the reactant complex of the gas-phase abstraction Ir(EtCp)(CO)2 + H → Ir(cyclo[C(CHCH3)CHCHCHCH])(CO)2 + H2, doublet; ωB97X-D3(BJ); S − S(separated reactants) at 298 K and 1 bar -94.5 J/(mol K); iridium–hydrogen interatomic distance for the additional bond joining the reactants 1.59 angstrom; Ir-H Mayer bond order (extra bond between the reactants) 0.85; sum of Hirshfeld charges on the atoms of the first reactant 0.04 e; sum of atomic spin populations over the first reactant 1.00
amorphous Ga-Zn-O with Ga:Zn = 1:2, Ga atom (bonded to 6 O; 2.79 Å from the defect) at interstitial H (charge +1; as a hydroxyl; nearest metals Ga at 2.5 Å, Zn at 2.6 Å, Zn at 2.7 Å, Ga at 2.8 Å and Zn at 3.0 Å); r2SCAN (remark: not checked against measurements; a learned potential made the glass; includes a lasting rearrangement of the glass; without the cell's charged background, about 0.2 eV higher per unit of positive charge; with the core hole its sign may differ); initial-state chemical shift of the Ga 1s binding energy from its mean in the defect-free film 0.14 eV; defect-induced initial-state shift in the Ga 1s binding energy of the same atom 0.19 eV
amorphous In-Ga-Zn oxide (In:Ga:Zn = 2:1:3), Zn atom (bonded to 4 O; 3.10 Å from the defect) at an O vacancy (charge 0; the missing O was bonded to 2 In and 2 Zn; nearest metals In at 1.3 Å, Zn at 2.1 Å, In at 2.4 Å, Zn at 3.1 Å and Zn at 3.1 Å); r2SCAN (remark: such values missed their lab check; a learned potential made the glass); ⁶⁷Zn quadrupole coupling constant (C_Q) 15.5 MHz; quadrupolar asymmetry 0.32
MgO in Fm-3m, B on Mg's site next to B on Mg's site, charge +2, Ci symmetry, local vibrational mode: the 3rd highest of 8, shared by the defect's B and B; r2SCAN; vibration angle from a ⟨110⟩ direction for the other defect B atom 2 degrees
α-cristobalite SiO2(101) with a single-silanol density of 4.9 nm⁻², band of the antisymmetric N-C stretch of CH3 bonded to N (3 modes per cell) at the reacting site after the step Ge-O-H* + Hf(NMe2)4 → Ge-O-Hf(NMe2)3* + HNMe2 (earlier: GeCl4 binds at O-H and loses Cl as HCl, then H2O replaces the grafted group's Cl with OH, releasing HCl (three times)), 1.6 nm² per periodic cell; PBEsol (remark: not checked against measurements; the product may have lower forms); IIR per cell (E ⊥ surface) 5.2 km/mol
ScAl in Pm-3m, No. 221, freestanding 0.49-nm-thick (111)-oriented thin film, 5-atomic-layer slab with two Al-terminated surfaces; PBEsol on rescaled r2SCAN geometries (remark: partly reconstructed from the ideal cut; functionals differ widely on its moments); g(EF), electronic density of states per atom at the Fermi level 0.967 states/(eV atom)
gaseous In(OMe)3, name: trimethoxoindium; G0W0@ωB97X-D3(BJ)//ωB97X-D3(BJ); electron binding energy of occupied level 1, numbered downward from the highest with degenerate levels taken together 10.3 eV
β-Si3N4(0001) with 6.0 NH2 and 6.0 NH per nm², reaction Al-N-H* + Ti(NMe2)4 → Al-N-Ti(NMe2)3* + HNMe2 (next cycle's ligand exchange; following N-H* + AlMe3 → N-AlMe2* + CH4 and then N-AlMe2* + NH3 → N-AlMe(NH2)* + CH4 and then N-AlMe(NH2)* + NH3 → N-Al(NH2)2* + CH4; the grafted Al is bonded to one N and two NH2 of the surface), 1.50 nm² cell; rev-vdW-DF2//r2SCAN+rVV10 (remark: r2SCAN+rVV10 missed its lab check on barriers); energy barrier relative to the adsorbed reactants 0.63 eV; energy of the transition state with respect to the infinitely separated reactants -0.06 eV; reverse activation energy relative to the adsorbed products 0.57 eV; overall Ea (max. rise from any state to a later state, incl. desorption) 0.63 eV
gaseous Sc(NH2)(OiPr)2, name: amidodiisopropoxoscandium; ωB97X-D3(BJ); distance between the scandium and nitrogen atoms 2.003 angstrom; Sc–O distance (center to ligand) 1.877 angstrom; N–Sc–O interatomic angle 119 degrees; oxygen–scandium–oxygen angle 122 degrees
bare tetragonal SrTiO3(001), SrO-ended, ordered monolayer of the phosphonic acid C8H19O3P (R-PO(OH)2 → RPO3H* + H*, R = octyl, H* on a surface anion), 3-molecule cell, 4.95 molecules/nm²; BEEF-vdW on rev-vdW-DF2 geometries (remark: this kind of calculation missed its lab check; such changes were mostly too negative); change in work function after coating, taken as the vacuum-level step with band bending neglected 1.88 eV
clean W(100), one impact of a neutral 25 eV He atom, impacting along the normal, in-plane distances 1.45 Å and 1.70 Å from two uppermost W atoms, at 0 K; r2SCAN molecular dynamics (remark: one trajectory, not a mean); maximum depth d_max of He below the topmost host atom (negative above it) 3.55 angstrom; projectile–W distance of closest approach 1.09 angstrom; highest recoil energy among the slab's tungsten atoms 1.86 eV
wurtzite GaN in P63mc, Ir on Ga's site, charge -1, spin 3/2, about C3v symmetry, nucleus: N with 3 Ga at 1.90 to 1.91 Å and 1 Ir at 2.14 Å, 2.14 Å from the atom with the most spin, mean of 3 alike; PBEsol on HSE06 geometries; a_iso(¹⁴N) 6.82 MHz; ¹⁴N anisotropic hyperfine constant b (A∥ = a + 2b) 1.54 MHz; ¹⁴N nuclear quadrupole coupling constant 0.00 MHz; site spin magnetisation (Voronoi-cell integration) 0.190 electrons
amorphous In-Zn oxide (In:Zn = 1:2), O atom (neighbours Zn at 1.98 Å (which has 4 O), Zn at 2.00 Å (5 O), In at 2.21 Å (6 O), In at 2.36 Å (6 O)), defect-free, quenched sample 7; LAK ΔSCF on r2SCAN geometries (remark: not checked against measurements; a learned potential made the glass); O 1s core-level shift (CLS) from the mean O binding energy in the pristine film -0.04 eV
C-for-Si substitution in the near-interface region of SiO2 on polar-oriented 4H-SiC, 2.3 Å deep in a-SiO2 on C-face 4H-SiC (000-1), interface 2, 4 O neighbours; TASK (remark: one site in one model; a metastable level in HSE06; includes a wider rearrangement of the stack; involves a charge that breaks a bond of the interface's own; not converged with the cell's size; the same calculation in HSE06 missed its lab check); thermodynamic charge-state transition energy (0/-1) measured from the valence band top of 4H-SiC 1.50 eV; thermodynamic charge-state transition energy (-1/-2) measured from the valence band top of 4H-SiC 2.16 eV
the aqueous cleavage of the Ge-H bond of GeH2(GeH3)-H (a cluster model of germanium) by water (helped by NH3), 3 further explicit waters, etchant at 1 mol/L, direct path with no adduct; ωB97M-V/SMD//B3LYP-D4 (remark: this method missed its lab check; ωB97M-V's barriers for Ge and SiGe are far above those from measured etch rates); electronic part (gas phase) of the Gibbs activation barrier at 25 °C 175.1 kJ/mol; continuum solvation contribution to the Gibbs energy of activation at 25 °C -65.3 kJ/mol; zero-point correction to the Gibbs free energy barrier at 25 °C -8.2 kJ/mol; thermal enthalpy term in the activation free energy at 25 °C 1.4 kJ/mol; activation entropy term −TΔS‡ at 25 °C 46.9 kJ/mol
Si-site W at the coincidence heterointerface of CoSi2(111) (Si termination) with TaN(0001) (WC prototype, Ta termination), on the most loosely packed Si site, 0.86 nm²/solute, 7:12 matched surface cells, rotated 10.9°, TaN strained by -2.2%/-2.2%; r2SCAN (remark: not checked against measurements; an idealized interface, with no sites tried inside the TaN; may depend strongly on the coverage); solute binding energy relative to a substitutional site in bulk CoSi2, negative if bound 1.28 eV
InMe3 adsorbed on Ge(100)-(2×1), with one SH and one H on each dimer, and every SH on the same side of the row, coverage 0.78 per nm², reacted: split into InC2H7S (with SH from the surface, on S) and CH3 (on Ge), 1 In-C bond opened; rev-vdW-DF2//r2SCAN+rVV10 (remark: not checked against measurements; other products may be lower); reaction energy for chemisorption from the gas, with reaction at the surface (negative = exothermic) -1.12 eV
BeSe in F-43m, No. 216, under uniaxial tension along [100], all other stress components relaxed; PBEsol (remark: past the first instability in r2SCAN); true stress at 45% tensile strain 35.0 GPa; true stress at 47.5% tensile strain 35.3 GPa; true stress at 50% tensile strain 35.2 GPa; true stress at 52.5% tensile strain 34.9 GPa; true stress at 55% tensile strain 34.1 GPa
clean Cu(100), C atom (in C2H5; bonded to 3 H and C) of the adsorbed product of the step ZnEt2 → ZnEt* + Et*, coverage = 0.99/nm2; RPBE ΔSCF on r2SCAN+rVV10 geometries (remark: its lab check passed, but had no case like this; the product may have lower forms); C 1s core-level binding energy (CLBE, Fermi-level reference, aligned to one measured peak) 284.27 eV
cubic GaSb, P atom occupying a Sb lattice site (P_Sb), neutral charge state; r2SCAN + T-matrix (remark: not checked against measurements); first (lowest) phonon-scattering resonance frequency, from phase shifts, whether sharp or broad 2.7 THz
B out-diffusion at Si-terminated NiSi2(111), boron at 2.0 atoms/nm², resurfacing from the most favorable site at most 2.58 Å deep to the most favorable surface site; rev-vdW-DF2 (remark: not checked against measurements; a host atom moved far off its site; metastable, as a structure with a displaced host atom lies lower; a lower route may have been missed; a lower minimum on the inner side makes the barrier from there higher; the saddle leads to a state with a displaced host atom); overall energy barrier without zero-point correction 0.34 eV
amorphous oxide with a metal composition of In:Ga:Zn = 3:2:1, Ga atom (bonded to 4 O; 3.27 Å from the defect) at an O vacancy (charge +2; the missing O was bonded to 4 In; nearest metals In at 2.4 Å, In at 2.4 Å, In at 2.6 Å, In at 2.7 Å and Ga at 3.3 Å); r2SCAN (remark: not checked against measurements; a learned potential made the glass; includes a lasting rearrangement of the glass; without the cell's charged background, about 0.2 eV higher per unit of positive charge; with the core hole its sign may differ); initial-state chemical shift of the Ga 1s binding energy from its mean in the defect-free film 0.35 eV; defect-induced initial-state shift in the Ga 1s binding energy of the same atom 0.01 eV
Al–As bond cleavage in Al(OH)2(H2O)-AsH2 (a cluster model of AlAs) by HF in aqueous solution, 3 additional explicit waters, etchant concentration 1 mol/L, via initial coordination of the entering group to the metal; PBE0-D3(BJ)/SMD//B3LYP-D4 (remark: this method missed its lab check; the change with temperature is unreliable; the metal has fewer neighbors than in many solids, so may react far more easily than its film; the metal may hold too few waters; ωB97M-V's barriers on metals are below measured ones); log10 of the Eyring rate constant per bond (s⁻¹) at 80 °C and 1 M etchant 6.2
amorphous InGaZnO4 generated with a cooling rate of 270 K/ps, O atom (bonded to 1 Ga and 2 Zn; 3.74 Å from the defect) at interstitial H (charge -1; as a hydroxyl; nearest metals Zn at 2.3 Å, Zn at 2.4 Å, In at 3.0 Å, Ga at 3.0 Å and In at 3.0 Å); LAK on r2SCAN geometries (remark: such values missed their lab check; a learned potential made the glass; metals trap two of the electrons, and in HSE06 such forms are almost never as stable as charge +1); ¹⁷O quadrupole coupling constant (C_Q) 4.96 MHz